Calculated properties

Crystal & Symmetry & System & Functional & Remark & Surface energy [J/m²] & measured \\
\hline
Mn2V2O7 (manganese pyrovanadate) & C2/m, No. 12 & (110)-oriented surface, d_slab = 15.0 Å & PBEsol & - & 0.63 & - \\
AgCuS & Cmcm & (100) surface, 7.8 Å film & revPBE+D3(BJ) & doubtful: it includes the strain energy of another functional's geometry & 0.77 & - \\
Zn3SSe2 & P3m1 & (11-20) surface, 8.0 Å film & PBE+D4 & doubtful: it includes the strain energy of another functional's geometry & 0.53 & - \\
Ag2CoSn & F-43m & (110) surface, 4.5 Å film & PBEsol & - & 0.91 & - \\
rutile titanium dioxide(101) surface & - & d_slab = 12.5 Å & PET-MAD-S 1.6 (machine-learned potential) & - & 1.28 & TiO2 (rutile, P42/mnm): mean surface energy 2.2 J/m² (calorimetry) \\
Pd4Se(001) surface & P-421c, No. 114 & d_slab = 11.3 Å & PET-OMat-S (machine-learned potential) & - & 1.06 & - \\
ordered Ga0.5Al0.5Sb(11-20) surface & R3m, No. 160 & d_slab = 4.4 Å & LDA & doubtful: it includes the strain energy of another functional's geometry & 0.57 & - \\
RhPt(11-20) surface & R-3m, No. 166 & d_slab = 6.8 Å & PBEsol & - & 2.53 & - \\